First-principles data

We ran HSE06 on a substitutional cobalt impurity at the germanium site (Co$_{\mathrm{Ge}}$) in argutite (germanium dioxide) (charge 0, spin 1/2, about D2h symmetry) and found that its integrated spin density summed over all Co sites is 1.00 electrons, its integrated spin density summed over all Ge sites is 0.00 electrons and its integrated spin density summed over all O sites is 0.00 electrons.